Calculated properties

According to binary-encounter-Bethe (BEB) theory on Hartree-Fock orbitals with an ωB97M-V threshold, gaseous VO(OiPr) (name: isopropoxooxovanadium) (remark: not checked against measurements; its ionization threshold is unsure; Hartree-Fock's electronic state may differ from DFT's) has a total ionisation cross section σ_ion for 10 eV electrons of 0.219 Å², a total ionisation cross section σ_ion for 12 eV electrons of 0.515 Å², a total ionisation cross section σ_ion for 15 eV electrons of 1.68 Å², a total ionisation cross section σ_ion for 20 eV electrons of 4.64 Å², a total ionisation cross section σ_ion for 30 eV electrons of 9.11 Å² and a total ionisation cross section σ_ion for 50 eV electrons of 13.1 Å².

At the binary-encounter-Bethe (BEB) theory on Hartree-Fock orbitals with an ωB97M-V threshold level, gaseous GaCl2(NEtMe) (name: dichloro(ethylmethylamido)gallium) (remark: not checked against measurements) shows a total ionisation cross section σ_ion for 10 eV electrons of 0.198 Å², a total ionisation cross section σ_ion for 12 eV electrons of 0.506 Å², a total ionisation cross section σ_ion for 15 eV electrons of 2.03 Å², a total ionisation cross section σ_ion for 20 eV electrons of 6.16 Å², a total ionisation cross section σ_ion for 30 eV electrons of 12.1 Å² and a total ionisation cross section σ_ion for 50 eV electrons of 17.3 Å².

At the binary-encounter-Bethe (BEB) theory on Hartree-Fock orbitals with an ωB97M-V threshold level, gaseous ScH2(NH2) (name: amidodihydridoscandium) (remark: not checked against measurements; Hartree-Fock's electronic state may differ from DFT's) shows a total ionisation cross section σ_ion for 10 eV electrons of 0.0748 Å², a total ionisation cross section σ_ion for 12 eV electrons of 0.715 Å², a total ionisation cross section σ_ion for 15 eV electrons of 1.98 Å², a total ionisation cross section σ_ion for 20 eV electrons of 3.82 Å², a total ionisation cross section σ_ion for 30 eV electrons of 5.94 Å² and a total ionisation cross section σ_ion for 50 eV electrons of 7.32 Å².

According to binary-encounter-Bethe (BEB) theory on Hartree-Fock orbitals with an ωB97M-V threshold, gaseous PbBr3 (name: lead tribromide) (remark: not checked against measurements; too low, as an outer core shell is left out) has a total ionisation cross section σ_ion for 10 eV electrons of 0.0563 Å², a total ionisation cross section σ_ion for 12 eV electrons of 0.494 Å², a total ionisation cross section σ_ion for 15 eV electrons of 3.28 Å², a total ionisation cross section σ_ion for 20 eV electrons of 7.42 Å², a total ionisation cross section σ_ion for 30 eV electrons of 12.2 Å² and a total ionisation cross section σ_ion for 50 eV electrons of 15.2 Å².

According to binary-encounter-Bethe (BEB) theory on Hartree-Fock orbitals with an ωB97M-V threshold, gaseous Ti(NCO)(OMe)3 (name: (isocyanato)trimethoxotitanium) (remark: not checked against measurements; Hartree-Fock's electronic state may differ from DFT's) has a total ionisation cross section σ_ion for 10 eV electrons of 0.000645 Å², a total ionisation cross section σ_ion for 12 eV electrons of 0.396 Å², a total ionisation cross section σ_ion for 15 eV electrons of 1.68 Å², a total ionisation cross section σ_ion for 20 eV electrons of 4.96 Å², a total ionisation cross section σ_ion for 30 eV electrons of 11.2 Å² and a total ionisation cross section σ_ion for 50 eV electrons of 17.2 Å².

According to binary-encounter-Bethe (BEB) theory on Hartree-Fock orbitals with an ωB97M-V threshold, gaseous MnO (name: manganese monoxide) (remark: not checked against measurements; its ionization threshold is unsure; Hartree-Fock's electronic state may differ from DFT's) has a total ionisation cross section σ_ion for 10 eV electrons of 0.196 Å², a total ionisation cross section σ_ion for 12 eV electrons of 0.501 Å², a total ionisation cross section σ_ion for 15 eV electrons of 1.06 Å², a total ionisation cross section σ_ion for 20 eV electrons of 1.98 Å², a total ionisation cross section σ_ion for 30 eV electrons of 3.24 Å² and a total ionisation cross section σ_ion for 50 eV electrons of 4.28 Å².

At the binary-encounter-Bethe (BEB) theory on Hartree-Fock orbitals with an ωB97M-V threshold level, gaseous NbF2Cl2 (name: dichlorodifluoroniobium) (remark: not checked against measurements; Hartree-Fock's electronic state may differ from DFT's) shows a total ionisation cross section σ_ion for 10 eV electrons of 0.103 Å², a total ionisation cross section σ_ion for 12 eV electrons of 0.248 Å², a total ionisation cross section σ_ion for 15 eV electrons of 0.898 Å², a total ionisation cross section σ_ion for 20 eV electrons of 3.13 Å², a total ionisation cross section σ_ion for 30 eV electrons of 6.76 Å² and a total ionisation cross section σ_ion for 50 eV electrons of 10.0 Å².

At the binary-encounter-Bethe (BEB) theory on Hartree-Fock orbitals with an ωB97M-V threshold level, gaseous SiH3(NMe2) (name: (dimethylamino)silane) (remark: not checked against measurements) shows a total ionisation cross section σ_ion for 10 eV electrons of 0.247 Å², a total ionisation cross section σ_ion for 12 eV electrons of 0.584 Å², a total ionisation cross section σ_ion for 15 eV electrons of 1.58 Å², a total ionisation cross section σ_ion for 20 eV electrons of 4.19 Å², a total ionisation cross section σ_ion for 30 eV electrons of 8.19 Å² and a total ionisation cross section σ_ion for 50 eV electrons of 11.3 Å².

At the binary-encounter-Bethe (BEB) theory on Hartree-Fock orbitals with an ωB97M-V threshold level, gaseous GeMeI3 (name: triiodo(methyl)germane) (remark: not checked against measurements) shows a total ionisation cross section σ_ion for 10 eV electrons of 0.137 Å², a total ionisation cross section σ_ion for 12 eV electrons of 1.98 Å², a total ionisation cross section σ_ion for 15 eV electrons of 5.82 Å², a total ionisation cross section σ_ion for 20 eV electrons of 11.2 Å², a total ionisation cross section σ_ion for 30 eV electrons of 17.4 Å² and a total ionisation cross section σ_ion for 50 eV electrons of 21.0 Å².

According to binary-encounter-Bethe (BEB) theory on Hartree-Fock orbitals with an ωB97M-V threshold, gaseous SnBrI2 (name: bromodiiodotin) (remark: not checked against measurements) has a total ionisation cross section σ_ion for 10 eV electrons of 0.220 Å², a total ionisation cross section σ_ion for 12 eV electrons of 1.51 Å², a total ionisation cross section σ_ion for 15 eV electrons of 5.03 Å², a total ionisation cross section σ_ion for 20 eV electrons of 9.81 Å², a total ionisation cross section σ_ion for 30 eV electrons of 15.0 Å² and a total ionisation cross section σ_ion for 50 eV electrons of 17.8 Å².

At the binary-encounter-Bethe (BEB) theory on Hartree-Fock orbitals with an ωB97M-V threshold level, gaseous CoCl(CO)2 (name: dicarbonylchlorocobalt) (remark: not checked against measurements; Hartree-Fock's electronic state may differ from DFT's) shows a total ionisation cross section σ_ion for 10 eV electrons of 0.0545 Å², a total ionisation cross section σ_ion for 12 eV electrons of 0.313 Å², a total ionisation cross section σ_ion for 15 eV electrons of 1.29 Å², a total ionisation cross section σ_ion for 20 eV electrons of 3.01 Å², a total ionisation cross section σ_ion for 30 eV electrons of 6.21 Å² and a total ionisation cross section σ_ion for 50 eV electrons of 9.34 Å².

According to binary-encounter-Bethe (BEB) theory on Hartree-Fock orbitals with an ωB97M-V threshold, gaseous GaBrI (name: bromoiodogallium) (remark: not checked against measurements) has a total ionisation cross section σ_ion for 10 eV electrons of 0.183 Å², a total ionisation cross section σ_ion for 12 eV electrons of 1.02 Å², a total ionisation cross section σ_ion for 15 eV electrons of 3.34 Å², a total ionisation cross section σ_ion for 20 eV electrons of 6.52 Å², a total ionisation cross section σ_ion for 30 eV electrons of 9.95 Å² and a total ionisation cross section σ_ion for 50 eV electrons of 12.0 Å².

At the binary-encounter-Bethe (BEB) theory on Hartree-Fock orbitals with an ωB97M-V threshold level, gaseous Se(NH2)(OiPr) (name: amido(isopropoxo)selenium) (remark: not checked against measurements) shows a total ionisation cross section σ_ion for 10 eV electrons of 0.333 Å², a total ionisation cross section σ_ion for 12 eV electrons of 0.844 Å², a total ionisation cross section σ_ion for 15 eV electrons of 2.16 Å², a total ionisation cross section σ_ion for 20 eV electrons of 5.37 Å², a total ionisation cross section σ_ion for 30 eV electrons of 10.3 Å² and a total ionisation cross section σ_ion for 50 eV electrons of 14.5 Å².

According to binary-encounter-Bethe (BEB) theory on Hartree-Fock orbitals with an ωB97M-V threshold, gaseous TiH(NHMe)3 (name: hydridotris(methylamido)titanium) (remark: not checked against measurements; Hartree-Fock's electronic state may differ from DFT's) has a total ionisation cross section σ_ion for 10 eV electrons of 0.628 Å², a total ionisation cross section σ_ion for 12 eV electrons of 1.72 Å², a total ionisation cross section σ_ion for 15 eV electrons of 3.63 Å², a total ionisation cross section σ_ion for 20 eV electrons of 7.83 Å², a total ionisation cross section σ_ion for 30 eV electrons of 14.0 Å² and a total ionisation cross section σ_ion for 50 eV electrons of 19.1 Å².

According to binary-encounter-Bethe (BEB) theory on Hartree-Fock orbitals with an ωB97M-V threshold, gaseous IrF (name: iridium monofluoride) (remark: not checked against measurements; its ionization threshold is unsure; Hartree-Fock's electronic state may differ from DFT's) has a total ionisation cross section σ_ion for 10 eV electrons of 0.0619 Å², a total ionisation cross section σ_ion for 12 eV electrons of 0.324 Å², a total ionisation cross section σ_ion for 15 eV electrons of 1.03 Å², a total ionisation cross section σ_ion for 20 eV electrons of 2.38 Å², a total ionisation cross section σ_ion for 30 eV electrons of 4.33 Å² and a total ionisation cross section σ_ion for 50 eV electrons of 5.92 Å².

According to binary-encounter-Bethe (BEB) theory on Hartree-Fock orbitals with an ωB97M-V threshold, gaseous SnH2(CO) (name: carbonyldihydridotin) (remark: not checked against measurements) has a total ionisation cross section σ_ion for 10 eV electrons of 0.476 Å², a total ionisation cross section σ_ion for 12 eV electrons of 1.25 Å², a total ionisation cross section σ_ion for 15 eV electrons of 2.47 Å², a total ionisation cross section σ_ion for 20 eV electrons of 4.16 Å², a total ionisation cross section σ_ion for 30 eV electrons of 6.41 Å² and a total ionisation cross section σ_ion for 50 eV electrons of 7.76 Å².

According to binary-encounter-Bethe (BEB) theory on Hartree-Fock orbitals with an ωB97M-V threshold, gaseous Ge(OEt)2 (name: diethoxogermanium) (remark: not checked against measurements) has a total ionisation cross section σ_ion for 10 eV electrons of 0.0698 Å², a total ionisation cross section σ_ion for 12 eV electrons of 0.424 Å², a total ionisation cross section σ_ion for 15 eV electrons of 1.72 Å², a total ionisation cross section σ_ion for 20 eV electrons of 5.13 Å², a total ionisation cross section σ_ion for 30 eV electrons of 10.5 Å² and a total ionisation cross section σ_ion for 50 eV electrons of 15.3 Å².

At the binary-encounter-Bethe (BEB) theory on Hartree-Fock orbitals with an ωB97M-V threshold level, gaseous InCl3(PMe3) (name: trichloro(trimethylphosphine)indium) (remark: not checked against measurements) shows a total ionisation cross section σ_ion for 10 eV electrons of 0.00538 Å², a total ionisation cross section σ_ion for 12 eV electrons of 0.433 Å², a total ionisation cross section σ_ion for 15 eV electrons of 3.06 Å², a total ionisation cross section σ_ion for 20 eV electrons of 8.47 Å², a total ionisation cross section σ_ion for 30 eV electrons of 16.1 Å² and a total ionisation cross section σ_ion for 50 eV electrons of 22.6 Å².

At the binary-encounter-Bethe (BEB) theory on Hartree-Fock orbitals with an ωB97M-V threshold level, gaseous IrMeF2 (name: difluoro(methyl)iridium) (remark: not checked against measurements; Hartree-Fock's electronic state may differ from DFT's) shows a total ionisation cross section σ_ion for 10 eV electrons of 0.00360 Å², a total ionisation cross section σ_ion for 12 eV electrons of 0.123 Å², a total ionisation cross section σ_ion for 15 eV electrons of 0.623 Å², a total ionisation cross section σ_ion for 20 eV electrons of 2.20 Å², a total ionisation cross section σ_ion for 30 eV electrons of 5.24 Å² and a total ionisation cross section σ_ion for 50 eV electrons of 8.14 Å².

At the binary-encounter-Bethe (BEB) theory on Hartree-Fock orbitals with an ωB97M-V threshold level, gaseous RuH2Cl (name: chlorodihydridoruthenium) (remark: not checked against measurements; Hartree-Fock's electronic state may differ from DFT's; a species has a lower, rearranged form) shows a total ionisation cross section σ_ion for 10 eV electrons of 0.0790 Å², a total ionisation cross section σ_ion for 12 eV electrons of 0.396 Å², a total ionisation cross section σ_ion for 15 eV electrons of 1.65 Å², a total ionisation cross section σ_ion for 20 eV electrons of 4.01 Å², a total ionisation cross section σ_ion for 30 eV electrons of 6.90 Å² and a total ionisation cross section σ_ion for 50 eV electrons of 9.08 Å².

At the binary-encounter-Bethe (BEB) theory on Hartree-Fock orbitals with an ωB97M-V threshold level, gaseous C(OH) (name: hydroxocarbon) (remark: not checked against measurements) shows a total ionisation cross section σ_ion for 10 eV electrons of 0.122 Å², a total ionisation cross section σ_ion for 12 eV electrons of 0.284 Å², a total ionisation cross section σ_ion for 15 eV electrons of 0.563 Å², a total ionisation cross section σ_ion for 20 eV electrons of 1.16 Å², a total ionisation cross section σ_ion for 30 eV electrons of 2.24 Å² and a total ionisation cross section σ_ion for 50 eV electrons of 3.25 Å².

At the binary-encounter-Bethe (BEB) theory on Hartree-Fock orbitals with an ωB97M-V threshold level, gaseous CH2=CMeCOOMe (name: methyl methacrylate) (remark: not checked against measurements) shows a total ionisation cross section σ_ion for 10 eV electrons of 0.0103 Å², a total ionisation cross section σ_ion for 12 eV electrons of 0.295 Å², a total ionisation cross section σ_ion for 15 eV electrons of 1.07 Å², a total ionisation cross section σ_ion for 20 eV electrons of 3.60 Å², a total ionisation cross section σ_ion for 30 eV electrons of 8.07 Å² and a total ionisation cross section σ_ion for 50 eV electrons of 12.3 Å².

According to binary-encounter-Bethe (BEB) theory on Hartree-Fock orbitals with an ωB97M-V threshold, gaseous TiPhCl3 (name: trichloro(phenyl)titanium) (remark: not checked against measurements; Hartree-Fock's electronic state may differ from DFT's) has a total ionisation cross section σ_ion for 10 eV electrons of 0.163 Å², a total ionisation cross section σ_ion for 12 eV electrons of 0.828 Å², a total ionisation cross section σ_ion for 15 eV electrons of 2.95 Å², a total ionisation cross section σ_ion for 20 eV electrons of 8.34 Å², a total ionisation cross section σ_ion for 30 eV electrons of 15.9 Å² and a total ionisation cross section σ_ion for 50 eV electrons of 22.3 Å².

According to binary-encounter-Bethe (BEB) theory on Hartree-Fock orbitals with an ωB97M-V threshold, gaseous SnCl3(NMe2) (name: trichloro(dimethylamido)tin) (remark: not checked against measurements) has a total ionisation cross section σ_ion for 10 eV electrons of 0.146 Å², a total ionisation cross section σ_ion for 12 eV electrons of 0.446 Å², a total ionisation cross section σ_ion for 15 eV electrons of 2.00 Å², a total ionisation cross section σ_ion for 20 eV electrons of 6.50 Å², a total ionisation cross section σ_ion for 30 eV electrons of 12.9 Å² and a total ionisation cross section σ_ion for 50 eV electrons of 18.3 Å².